Simulation summary

- Ag₂Cu₃ (space group P4/mmm), (1 0 0) face, film 9.8 angstroms in thickness: DFT (PBEsol) work function 4.3 eV
- Li₂PtAl (space group F-43m): HSE06 hybrid DFT (remark: doubtful) density of states within about 0.4 eV of the Fermi level 0.312 states/eV per atom
- YZr5Zn6 (space group Immm), neutral Zr vacancy (site 1 of 3), 24-atom cell: HSE06 hybrid DFT density of states within about 0.4 eV of the Fermi level 0.588 states/eV per atom
- VWMoPd (space group I4mm): r2SCAN meta-GGA density 12.14 g/cm³, mean distance to the nearest neighbour 2.659 Å, lattice constant a 4.426 Å, lattice constant c 24.42 Å, mean distance from V to its 14 nearest neighbours 2.861 Å, mean distance from W to its 14 nearest neighbours 2.865 Å
- K₂AuCoO₄ (space group Pm): SOGGA11 theoretical gap between filled and empty levels 0.218 eV
- BaBi₂O₄ (space group C2/m), 2D slab, 1-layer-thick film: rVV10 electron affinity 1.9 eV
- Ti3Sb (space group Pm-3m): DFT (PBEsol) energy of formation -0.4 eV/atom
- Sr₂CaPd₄Sb₃ (space group P-4m2), neutral vacant palladium site (site 3 of 3), 30-atom supercell, elemental reference states: r2SCAN+SOC (remark: doubtful: it includes the strain energy of another functional's geometry) defect formation energy 0.8 eV